DFT results

CdVO3Cl in Pnma was studied in r2SCAN+rVV10 (remark: or more), where its electron mass in the heaviest direction equals 50 mₑ.
Cs5Te3 in I4/m, no. 87 was studied in r²SCAN (remark: or more), where its electron mass in the heaviest direction equals 50 mₑ.